Computed values

Task: estimate the DFT (LDA) result for a neutral carbon self-interstitial in LaCoC in P4<sub>2</sub>/mmc, no. 131 (relative to the pure elements, supercell of 24 atoms) (remark: doubtful: it includes the strain energy of another functional's geometry).
Answer: defect formation energy 0.02 eV

Task: estimate the HSEsol result for Ti<sub>5</sub>Mo(110) surface in P-1, no. 2 (10.5 Å thick) (remark: doubtful: it includes the strain energy of another functional's geometry).
Answer: E<sub>surf</sub> 2.62 J m-2

Task: estimate the LDA+SOC result for hafnium incorporated on the uranium sublattice in UReB<sub>4</sub> in Cmmm, no. 65 (1/4 substitution).
Answer: N(E) within ~0.4 eV of E<sub>F</sub> 0.554 states/eV per atom

Q: What does optB88-vdW give for CaAg<sub>2</sub>SnS<sub>4</sub>(100) surface in I-42m, no. 121 (6.1 Å thick)?
A: The calculated energy gap is 1.58 eV.